Simulation summary

Al₆CaNi₂Sr [Amm2] was studied in PET-OMat-S (machine-learned potential) (remark: without LO-TO splitting), where its ω_max(Γ) equals 317 cm^-1.

Within DFT-PBEsol, AgRu [Pm-3m] is found to have an electronic DOS in a window of about ±0.2 eV centered on the Fermi energy of 1.444 states/eV per atom, a ⟨v_F⟩ of 3.748 10⁵ m/s and a structural energy difference relative to the P4/mmm form of 223.4 meV/atom.

Within GW (G0W0@r2SCAN), an ultrathin sheet of SeSn₂Te (+2% biaxial strain in its plane) is found to have a calculated VBM–CBM gap of 1.9 eV.

Within r2SCAN+rVV10, HfNO₂Y [I2₁2₁2₁] is found to have an electron effective mass of 0.57 m_e.

Within r2SCAN+rVV10, In₂N₅Sc₂Y [R3m] (+2.25% uniaxial strain along [0001], other dimensions held) is found to have a calculated VBM–CBM gap of 1.5 eV.

Within hybrid DFT (HSE06), CGe [P6₃/mmc] is found to have a calculated VBM–CBM gap of 1.1 eV.

CaCoO₈S₂ [C2/m] (-1% uniaxial strain along [100]) was studied in BEEF-vdW, where its magnetic moment per atom equals 0.2 μB/atom.

Within DFT (r2SCAN), AsB₇P₂Sb₄ [R3m] is found to have an electron effective mass of 0.40 m_e.

As₃Ga₄N [P3m1] was studied in PET-OMAD-S (machine-learned potential), where its volume per atom equals 20 A^3/atom.

Within DFT-PBEsol, Al₄Co₅Fe [P4/mmm] (at 20 GPa) is found to have a ΔV/V of -8.174 %.

CCr₂PtW [P4/mmm] (+1% biaxial strain in the (001) plane, other dimensions held) was studied in rMGGAC, where its magnetic moment per atom equals 0.0 μB/atom.

Within DFT (r2SCAN), MgNi₇ [Fm-3m] is found to have a magnetic moment per atom of 0.5 μB/atom.